Computed values

Q: What does r²SCAN+rVV10 give for a wurtzite-phase Al0.67Sc0.33N(0001) layer between two aluminum (111) contacts held at the same potential (8 cation planes thick, ordered alloy with zigzag chains of the rarer cation, fcc Al strained to fit the film, abrupt single-domain model, with 1/3 N removed and 1/3 O added for each outermost cation at its top interface, polarized away from the top interface) (remark: not checked against measurements; an electrode reconstructed in the reference capacitor)?
A: The electron barrier shift ΔΦ_e at the upper interface (nonstoichiometric minus stoichiometric) is -0.12 eV.

Q: What does r²SCAN ΔSCF on r²SCAN+rVV10 geometries give for a surface Al atom (bonded to F and 2 O, and to Cl of the adsorbate; 1.0 Å below the adsorbate-free surface's top heavy atom) beside intact adsorbed TaCl5 on amorphous Al2O3 with 7.2 F per nm² (coverage 0.90 per nm²) (remark: its lab check passed, but had no case like this; one small patch, and a learned potential made the glass; the surface is metastable, as it has a lower form; a bond of the surface opens)?
A: The Al 2p3/2 chemical shift referenced to the substrate's own Al 2p3/2 line is -0.28 eV, the initial-state term of ΔE_B(Al 2p3/2) relative to the substrate line is -0.52 eV and the relaxation contribution to the Al 2p3/2 chemical shift with respect to the substrate peak is 0.24 eV.

Q: What does r²SCAN give for Ca on Si's site in CaSi2 (space group R-3m) (the 6c Si site whose nearest neighbor is Si at 2.43 Å)?
A: The ΔV_rel, 192-site supercell is 21.3 Å3, the nearest defect atom–Si distance is 2.80 Å, the off-centre displacement of the Ca defect atom from its site is 0.36 Å and the Bader charge on the Ca point-defect atom is 1.17 e.

Q: What does GGA-PBEsol give for wz-AlN:Ga,Gd with 8.33% Ga and 8.33% Gd as percentages of all cation sites (zero pressure, one Al40Ga4Gd4N48 SQS) (remark: the same calculation in r2SCAN+rVV10 missed its lab check)?
A: The thickness-extensional coupling factor squared, k_t² is 7.4 %.

Task: estimate the transition-state theory on optB88-vdW//r²SCAN+rVV10 result for the reaction O-H* + AlEt3 → O-AlEt2* + C2H6 (AlEt3 = triethylaluminium) at a full inhibitor layer of (dimethylamino)trimethylsilane (bound by SiMe3(NMe2) + H* → SiC3H9* + C2H7N; 2.8 per nm²) on amorphous SiO2 with 4.1×10¹⁴ OH/cm² (1.45 nm² surface unit cell, gas-phase pressure of 10 Pa) (remark: not checked against measurements; one patch of a glass that a learned potential made; the slab has a lower form; with estimated vibrations).
Answer: Arrhenius parameter E_a for the rate constant from the adsorbed state at 250 °C 1.65 eV, log10 of the rate constant from the adsorbed state in s⁻¹ at 250 °C -6.0, decadic logarithm of the reverse reaction rate constant, k in s⁻¹, at 250 °C -18.8 and log10 of the reactive uptake coefficient at 250 °C -16.2

Q: What does RPBE on rescaled rev-vdW-DF2 geometries give for Pt_Ti defect at a depth of 1.3 Å in Si-terminated C49-TiSi2(021) (axes a < c < b, Pt relaxes off the site) (remark: the same calculation in rev-vdW-DF2 missed its lab check on pure metals; the real surface would probably be partly covered by its own adatoms)?
A: The Pt-for-Ti substitution energy vs. solid platinum and titanium is 0.92 eV and the segregation energy relative to the equivalent site 4.5 Å below the surface (negative if this site is favored) is -1.31 eV.

Task: estimate the r²SCAN result for LuPd2Si2 (space group I4/mmm) (remark: not checked against measurements).
Answer: a-axis ρ₀λ figure of merit in the constant-mean-free-path approximation 14.5 ×10⁻¹⁶ Ω m², product of bulk resistivity and electron mean free path for current along c, with constant mean free path 7.48 ×10⁻¹⁶ Ω m² and directionally averaged resistivity–mean free path product, constant-λ approximation 11.0 ×10⁻¹⁶ Ω m²

Q: What does LAK on r²SCAN geometries give for an In atom (bonded to 5 O; to 6 O without the defect; 2.64 Å from the defect) at an O vacancy (charge +2; the missing O was bonded to 3 In; nearest metals In at 2.2 Å, In at 2.4 Å, In at 2.6 Å, In at 3.2 Å and Zn at 3.3 Å) in amorphous indium-zinc oxide (2:1 In:Zn) (remark: such values missed their lab check, which had only other elements; a learned potential made the glass; the sign means little, as η is near 1)?
A: The indium-115 quadrupolar coupling C_Q is -196 MHz.

Q: What does GGA-PBEsol give for wurtzite-type AlN with gadolinium substituted on 16.7% of the cation sites ((0001) growth plane, -1% biaxial strain, one quasi-random Al40Gd8N48 simulation cell, free of domain walls) (remark: the same calculation in r2SCAN+rVV10 missed its lab check)?
A: The clamped-film piezoelectric coefficient d33,f along the film normal is 5.05 pm/V.

Task: estimate the transition-state theory on rev-vdW-DF2//r²SCAN+rVV10 result for the reaction MoCp2H2 → MoH2(C5H5)* + C5H5* (MoCp2H2 = bis(cyclopentadienyl)dihydridomolybdenum) at a full inhibitor layer of acetic acid (bound by AcOH → C2H3O2* + ½ H2; 5.6 per nm²) on clean (100)-oriented TiN surface (1.78 nm² surface unit cell, gas-phase pressure of 10 Pa) (remark: not checked against measurements; from a constrained structure, not a true saddle; with estimated vibrations).
Answer: log10 of the rate constant from the adsorbed state in s⁻¹ at 250 °C -34.6

Q: What does B2GP-PLYP-D3(BJ)//ωB97X-D3(BJ) give for the gas-phase dissociative ionization e⁻ + InMe(OtBu) → InMe + OtBu⁺ (rearranged) + 2 e⁻ (remark: not checked against measurements)?
A: The thermochemical threshold at 0 K is 7.82 eV.

Q: What does HSE give for a Ge-vacancy complex in diamond cubic Si (charge +1, spin 1/2, about Cs symmetry, nucleus: Ge with 3 Si at 2.40 to 2.44 Å, part of the defect, 3.78 Å from the atom with the most spin) (remark: sensitive to the k-mesh; the isotropic part lacks core polarization)?
A: The isotropic component of the germanium-73 hyperfine tensor is -28.2 MHz and the uniaxial part (A∥ − A_iso)/2 of the Ge-73 hyperfine tensor is -2.50 MHz.